Simulation summary

DFT-LDA predicts that a 2D sheet of NbSSe (space group No. 186) (number of layers: 2) (remark: doubtful) has a workfunction of 5.9 eV.
PET-OMat-S (machine-learned potential) gives Zn5S4Te (space group No. 119) a mean atomic volume of 22 Å3/atom.